Crystal & Symmetry & System & Theory & Remark & Result \\
\hline
BiTeSe$_4$ & P2/m & - & r²SCAN+rVV10 & - & layer exfoliation energy 22.2 meV/Å²; E$_{exfol}$/atom 100 meV per atom; interlayer binding energy for an energetically more favourable stacking 22.9 meV/Å²; N(E$_F$) of the monolayer 0.53 per eV per atom; work function of the layer 5.86 eV \\
dolomite CaMg(CO3)2 & R-3 & Ca vacancy, in the growth that favours it most & r²SCAN with HSE06 band edges & - & formation energy (E$_F$ = E$_g$/2) 0.38 eV \\
Be$_2$MgTe$_3$ & Cc & beryllium self-interstitial & r²SCAN+rVV10 with HSE06 band edges & further charges may be stable & zero-phonon line for hole capture in charge state 0 1.71 eV; lattice relaxation energy for hole capture by the 0 charge state 0.74 eV; avg. phonon energy (h⁺ capture at q = 0) 33 meV; classical barrier height E$_b$ for nonradiative h⁺ capture at q = 0 0.32 eV; photoluminescence peak energy for radiative recombination of a valence-band hole with the defect in charge state 0 0.97 eV; full width at half maximum of the emission band at 300 K for hole capture at charge 0 0.49 eV \\
SnCdCu$_2$Te$_2$S$_2$ & Fmm2 & lithium substitutional on cadmium, defect formation energy minimized over growth conditions & r²SCAN+rVV10 with HSE06 band edges & - & E$_{form}$ at the VBM (q = 0) 0.42 eV; E$_{form}$ at the VBM (q = -1) 0.45 eV \\
LaAsO4 & I41/a & Mg on La's site & DD-RSH-CAM & further charges may be stable & transition level ε(+/−) measured from the VBM 2.30 eV; transition level ε(+/−) measured down from the CBM 5.73 eV \\
η-Pd$_2$Zr$_4$O & - & neutral zirconium vacancy, 48f position, fractional coordinates 0.44, 0.12, 0.12, zirconium-rich environment & DFT-r2SCAN & - & ΔE$_f$ 1.86 eV \\
InCa$_6$O$_8$ & Fm$\bar{3}$m & (1 0 0)-oriented surface, top layer Ca$_2$InO$_4$, then O & DFT-r2SCAN & - & workfunction 4.85 eV \\
hollandite-type V$_4$KO$_8$ & - & - & DFT-r2SCAN & - & formation energy per atom -2.62 eV atom⁻¹ \\
ZnSi0.25Ge0.75N2 & Pna21 & random alloy & DFT-r2SCAN & - & volume per atom 11.1 Å³/atom \\
CuAu-I ordered GaInAs$_2$ & - & complex formed by a beryllium substitutional on gallium and the hydrogen interstitial, ordered alloy & DFT-HSE06 & - & E$_{bind}$ (Fermi energy at the valence band edge, isolated defects minus complex) 0.64 eV; E$_{bind}$ (Fermi energy at mid-gap, isolated defects minus complex) 0.64 eV; E$_{bind}$ (Fermi energy at the conduction band edge, isolated defects minus complex) 0.64 eV; E$_{bind}$ (neutral pair from neutral constituents, isolated defects minus complex) 1.26 eV \\
C7H6AgF3N4O3S & P21 & (100) surface, ending in CO over F & r²SCAN+rVV10 & - & bulk CBM minus lowest unoccupied surface-state energy 0.25 eV; scalar surface stress ½ Tr f (positive if tensile) 0.1 N/m \\
In4AsP3 & Amm2 & As vacancy, in the growth that favours it most & r²SCAN+rVV10 with HSE06 band edges & further charges may be stable & formation energy (E$_F$ = E$_g$/2) 1.63 eV \\
SiSeS & C2/m & nitrogen substitutional on selenium, defect formation energy minimized over growth conditions & r²SCAN+rVV10 with HSE06 band edges & further charges may be stable & E$_{form}$ at the VBM (q = 0) 2.43 eV; E$_{form}$ at the VBM (q = -1) 3.85 eV \\
LuNbO4 & P2/c & N on O's site, site 4g at 0.26 0.44 0.98 & r²SCAN with HSE06 band edges & further charges may be stable & PL band width W(300 K) for electron capture by the 0 state 0.68 eV \\
Zn$_2$CdTe$_3$ & Cc & antisite tellurium on the cadmium sublattice & DD-RSH-CAM & - & transition level ε(−/2−) measured from the VBM 1.71 eV; transition level ε(−/2−) measured down from the CBM 0.74 eV \\
Ge7Si25 & P1 & Si vacancy, site 1a at 0.87 0.88 0.13, in the growth that favours it most & r²SCAN with HSE06 band edges & further charges may be stable & E$_{form}$ at the VBM (q = -1) 3.88 eV; E$_{form}$ at the VBM (q = -2) 4.76 eV; E$_{form}$ at the VBM (q = -3) 6.17 eV \\
PbTe$_{1-x}$Se$_x$ (x = 0.114) & Fm$\bar{3}$m & randomly substituted solid solution & r²SCAN+rVV10 & - & average lead–tellurium nearest-neighbour (NN) separation 3.24 Å; average lead–selenium nearest-neighbour (NN) separation 3.13 Å \\
β-Si$_3$N$_4$ & - & complex formed by a carbon substitutional on nitrogen and a hafnium substitutional on silicon & DFT-HSE06 & - & transition level ε(+/0) measured from the VBM 1.26 eV; transition level ε(+/0) measured down from the CBM 4.52 eV; transition level ε(0/−) measured from the VBM 1.80 eV; transition level ε(0/−) measured down from the CBM 3.98 eV \\
V$_2$Zn$_2$O$_7$ & P$\bar{1}$ & (0 1 $\bar{1}$)-oriented surface, top layer O, then 2 O & DFT-r2SCAN & - & scalar surface stress ½ Tr f (positive if tensile) 2.2 N/m \\
Sc$_6$PS$_5$ & C2/m & (0 1 0)-oriented surface, top layer Sc$_2$S$_2$, then Sc$_2$PS & DFT-r2SCAN & - & workfunction 2.83 eV \\
Ga2CrMoO6 & C2/c & (110) surface, ending in O over Cr & r²SCAN+U & - & occupied surface-state level above the bulk VBM 0.16 eV; bulk CBM minus lowest unoccupied surface-state energy 0.35 eV; scalar surface stress ½ Tr f (positive if tensile) -0.1 N/m \\
GaPtLa & Pnma & - & DFT-r2SCAN & - & volume per atom 21.6 Å³/atom \\
CuRhMg$_4$ & I422 & (1 0 0)-oriented surface, top layer 2 Mg, then 2 Mg & DFT-r2SCAN & - & workfunction 3.52 eV \\
β-Ga$_2$O$_3$ & - & complex formed by a carbon substitutional on oxygen and a germanium substitutional on gallium & DFT-HSE06 & the host may rearrange around C_O–Ge_Ga(+7); C_O–Ge_Ga(+7) may not be converged & net magnetic moment of the defect with charge +7 0 μB \\